{"compound": "bare α-Al2O3(0001)", "system": "surface Al atom (bonded to 3 O, and to C of the adsorbate; 0.4 Å above the adsorbate-free surface's top heavy atom) beside intact adsorbed GaMe3, coverage 0.73 per nm²", "method": "PBEsol ΔSCF on r²SCAN+rVV10 geometries", "remark": "its lab check passed, but had no case like this; at best metastable, as a reacted form is lower", "binding energy offset of the aluminum 2p3/2 photoemission peak from the substrate's own peak [eV]": 0.06}